Computed values

[r2SCAN on HSE06 geometries] 2H-aluminium nitride, Ca dopant on an Al site paired with a Zr dopant on an Al site, charge -1, spin 1/2, about Cs symmetry, nucleus: N with 2 Al at 1.81 Å, 1 Zr at 2.09 Å and 1 Ca at 2.21 Å, 2.09 Å from the atom with the most spin: quadrupole coupling eQVzz/h of ¹⁴N = -1.05 MHz, net spin on the atom (in its Voronoi cell) = 0.049 electrons